First-principles data

Ti2Al3Pt3 in R-3m, 1 + 1 superlattice by r²SCAN -> density of states within about 0.4 eV of the Fermi level 0.568 states/eV per atom
TiSeS in R3m, 2 + 2 superlattice by rev-vdW-DF2 -> density of states within about 0.4 eV of the Fermi level 0.341 states/eV per atom